With r²SCAN, we obtain for triclinic rubidium niobate a net magnetic moment of 0.00 μB per atom. Calculations on PbAu3Na2 (space group R-3m) with r²SCAN yield a net magnetic moment of 0.00 μB per atom.